With DFT-HSE06, we obtain for Zn and Ge co-doped wurtzite GaN (4.17% and 4.17% of cation sites, respectively) (no applied stress, one SQS realization with cell contents Ga44Zn2Ge2N48) (remark: not checked against measurements) a piezoelectrically stiffened longitudinal sound velocity along the c axis of 8.12 km s⁻¹.

With DFT-r2SCAN, we obtain for one impact of a neutral 25 eV Cl atom on bare Cu(111) (incident along the normal, on a line that passes 0.71 Å from Cu at the top and 1.90 Å from Cu at the top, slab at 0 K, at the moment of the greatest force on the projectile) (remark: not checked against measurements; one trajectory, not a mean) a potential energy U, with U = 0 for the slab at rest and the projectile infinitely far away of 10.86 eV.

Calculations on wurtzite-type Al0.67Sc0.33N containing Hf at 6.25% of cation sites and charge-balancing cation vacancies at 2.08% of cation sites (σ = 0, monodomain, single SQS configuration, Al28Sc16Hf3N48) with DFT-HSE06 (remark: not checked against measurements) yield a piezoelectric modulus e33 of 2.70 C m⁻², a piezoelectric modulus e31 of -0.65 C m⁻², a piezoelectric modulus e15 of -0.19 C m⁻² and an effective thin-film piezoelectric coefficient e31,f of -2.53 C m⁻².

With r2SCAN + T-matrix and Boltzmann transport, we obtain for a Sn-on-In substitution in wurtzite InN (P63mc) (+1 charge state, excluding phonon scattering by free carriers, isotropic average) (remark: this method missed its lab check on dopants that give free carriers; the defect's scattering is probably a little low) a lattice contribution to the thermal conductivity at 300 K with 1 × 10¹⁷ defects per cm³ of 118 W/mK, a lattice thermal conductivity at 300 K for a defect concentration of 1 × 10¹⁸ cm⁻³ of 117 W/mK, a κ_L at 300 K with 1 × 10¹⁹ defects/cm³ of 115 W/mK, a lattice thermal conductivity κ_L (300 K, 1e20 defects/cm³) of 97.4 W/mK and a lattice thermal conductivity κ_L (300 K, 1e21 defects/cm³) of 54.6 W/mK.

Calculations on gaseous Ir(MeCp) with PBE0-D3(BJ)//ωB97X-D3(BJ) (remark: strong spin-orbit coupling is left out) yield a S–T gap (E_singlet − E_triplet) of 25.1 kJ/mol.

With HSE06 (partly with r2SCAN force constants) + T-matrix and Boltzmann transport, we obtain for a Ga-on-B substitution in cubic BAs (neutral defects at 1e20 cm⁻³) (remark: the same calculation in r2SCAN missed its lab check) a phonon thermal conductivity at 200 K of 244 W/mK, a phonon thermal conductivity at 400 K of 154 W/mK and a phonon thermal conductivity at 600 K of 121 W/mK.

Calculations on a Si-on-P substitution in cubic AlP with DD-RSH-CAM (remark: this method missed its lab check on levels) yield an emission bandwidth at 300 K for electron capture by a center of charge 0 of 0.38 eV.

Calculations on interstitial H (charge -1; 2.3 Å into the amorphous SiO2 from the interface; nearest its centre are H at 0.0 Å, Si at 1.4 Å and O at 2.1 Å) in a stack of (001)-oriented monoclinic HfO2 on amorphous SiO2 with PBEsol on HSE06 geometries (remark: atoms' shifts narrowly missed their lab check; one small model of the interface; includes a wider rearrangement of the stack; atoms move off their sites) yield an initial-state shift in the 2p binding energy of one silicon atom caused by the defect centered 1.4 Å away of -1.06 eV, an initial-state shift in the 1s binding energy of one oxygen atom caused by the defect centered 2.1 Å away of -1.84 eV, a defect-induced ΔE_B(O 1s) (initial state, one atom 2.5 Å from the defect center, 3rd highest of 3 distinct values there) of -0.56 eV, an initial-state contribution to the defect-induced O 1s binding-energy shift ΔE_B of an individual atom 2.5 Å from the defect center (algebraically 2nd highest of 3 distinct shifts at that distance) of -0.41 eV, an initial-state O 1s BE shift due to the defect for the atom with the highest of 3 distinct values 2.5 Å from its center of -0.32 eV and an initial-state shift in the 1s binding energy of one oxygen atom caused by the defect centered 2.6 Å away of -0.29 eV.

With DD-PBE0 on HSE06 geometries, we obtain for N on O's site next to N on O's site in α-Al2O3 (R-3c) (charge +2, spin 1, about C1 symmetry) a net spin magnetization summed over all Al sites of 0.18 electrons, a net spin magnetization summed over all N sites of 1.62 electrons and a net spin magnetization summed over all O sites of 0.20 electrons.

Calculations on a two-atom system of uncharged S and Lu in free space (projectile: Lu, target: S at rest, energy: lab frame, scattering: classical, potential: repulsive part, state: lowest found) with scalar-relativistic r2SCAN (remark: not checked against measurements) yield an elastic stopping cross section at 646 eV of 674 eV Å², an elastic stopping cross section at 1937 eV of 1250 eV Å², an elastic stopping cross section at 6457 eV of 2190 eV Å² and an elastic stopping cross section at 19372 eV of 3390 eV Å².

With rev-vdW-DF2//r2SCAN+rVV10, we obtain for the etch step *NbOF + *F → NbOF2(g) (the Nb is an adatom, and takes F from the terrace) on Nb(110) with 3.3×10¹⁴ F/cm² on its terrace (periodic surface cell, 1.23 nm² in area) (remark: not checked against measurements; a higher saddle may lie on the way; its electronic state is in doubt) a reaction barrier of 0.55 eV.

Calculations on a Li-on-Zn substitution next to a Si-on-Ga substitution in InGaZnO4 (indium gallium zinc oxide) (P2/m) (Ga and Zn ordered in rows, charge 0, C1 symmetry, local vibrational mode: the 4th highest of 4) with DFT-r2SCAN yield a fractional contribution of the defect's silicon atom to the kinetic energy of the mode of 0.28, a fraction of the mode's kinetic energy on one O atom 1.69 Å from the defect Si atom of 0.26, a fraction of the mode's kinetic energy on one O atom 1.67 Å from the defect Si atom of 0.25, a kinetic energy distribution (KED) fraction for the more strongly contributing of 2 O atoms located 1.64 Å from the defect Si of 0.08 and a fraction of the mode's kinetic energy on an O atom 1.64 Å from the defect's Si (smaller fraction of 2 such atoms) of 0.06.

With HSE06 ΔSCF, we obtain for an O atom (bonded to 3 Al at 1.77 to 1.85 Å; 2.4 Å from the defect's centre; 3.7 Å into the amorphous Al2O3 from the interface) at an O vacancy (charge 0; 3.1 Å into the amorphous Al2O3 from the interface) in a stack of amorphous Al2O3 capped with amorphous ZrO2 (remark: atoms' shifts narrowly missed their lab check; one small model of the interface; includes a wider rearrangement of the stack) an O 1s CLS vs. the same atom with the defect absent of 0.03 eV.

With DLPNO-CCSD(T)/CBS//B3LYP-D4 plus ωB97M-V/SMD solvation, we obtain for Si-F cleavage by OH⁻(aq) in SiH3-F (3 added explicit waters, c(etchant) = 1 mol/L, along the associative path) (remark: this method missed its lab check; no saddle was found, so a constrained structure stands in for it; in ωB97M-V/SMD it lies below a neighboring minimum, so is no barrier from that side) a Gibbs free energy of the first transition state (Si-O bond formation and H transfer) relative to the separated reactants at 25 °C of 31.1 kJ/mol.

With r2SCAN on HSE06 geometries, we obtain for a N-on-O substitution in zincite (ZnO) (q = +1, S = 1, approximate C1 symmetry) (remark: this charge is never the stable one) a net spin magnetization summed over all N sites of 1.21 electrons, a net spin magnetization summed over all O sites of 0.55 electrons and a net spin magnetization summed over all Zn sites of 0.24 electrons.

Calculations on gaseous PBr3 (name: phosphorus tribromide) with ωB97M-V//ωB97X-D3(BJ) yield a vertical IE of 9.86 eV.

With non-spin-polarized r2SCAN+rVV10//rev-vdW-DF2 in VASP, we obtain for the reaction Al(Me-amd)(CH3)2* → Al(Me-amd)(CH3)* + CH3* on CoAl(110) (Me-amd: N,N'-dimethylacetamidinate) (remark: the same calculation in rev-vdW-DF2 missed its lab check; these minima needn't be the lowest) a forward activation energy from the local minimum immediately preceding the transition state of 0.386 eV and a reverse activation barrier from the local minimum immediately after the transition state of 0.654 eV.

Calculations on the gas-phase dissociative ionization e⁻ + Ir(Me-amd)(CO)2 → Ir(CO)2⁺ + Me-amd + 2 e⁻ (Me-amd: N,N'-dimethylacetamidinato) with r2SCAN-D4//ωB97X-D3(BJ) (remark: not checked against measurements; a ground state's spin is unsure) yield a thermochemical threshold E_th(0 K) of 12.86 eV.

With rev-vdW-DF2, we obtain for the surface reaction Me-amd(ads) + CH3CH2OH(ads) → HMe-amd(ads) + CH3CH2O(ads) on Ni(111) (HMe-amd: N,N'-dimethylacetamidine, Me-amd: N,N'-dimethylacetamidinate) (remark: this method missed its lab check) a reaction barrier referenced to the separately adsorbed reactants of 0.19 eV.

With ωB97X-D3(BJ), we obtain for the transition state of the gas-phase oxidative addition Ru(tmm)(CO)2 + SiH2Cl2 → Ru(SiH2Cl)(tmm)Cl(CO)2 (singlet path; tmm: trimethylenemethane) a modulus of the imaginary frequency ω‡ of 98 cm⁻¹, a length of the extra carbon-silicon bond connecting the two reaction partners of 2.78 Å, a C–Si Mayer BO (additional inter-reactant bond) of 0.18 and a sum of Hirshfeld atomic charges Σq over the fragment from reactant 1 of 0.11 e.

With r2SCAN-D4//PBE0-D3(BJ), we obtain for the gas-phase reaction AlH2(NEtMe) → AlH3 + MeN=CHMe (remark: not checked against measurements) a ΔH_298K for the reaction of 173.3 kJ/mol.

With r2SCAN+rVV10//rev-vdW-DF2, we obtain for the reaction Ni(Me-amd)* + H* → Ni* + HMe-amd* on Si-terminated NiSi2(111) (HMe-amd: N,N'-dimethylacetamidine, Me-amd: N,N'-dimethylacetamidinate) (remark: the same calculation in rev-vdW-DF2 missed its lab check) a reaction barrier referenced to the separately adsorbed reactants of 1.79 eV.

With r2SCAN+SOC, we obtain for cubic NiAs2 (r2SCAN-relaxed structure) an average Fermi velocity of 3.98 ×10⁵ m/s.

With r2SCAN+rVV10 with HSE06 band edges + a hydrogenic model with r2SCAN's band mass, we obtain for interstitial Na in wurtzite CdSe (P63mc) (in the growth that favours it most, with chemical potentials relative to the elements of -1.27 eV for Na) (remark: a lower state may be missing; not checked against measurements) a ΔE_f(q = 0) with the Fermi energy at the VBM of 0.50 eV.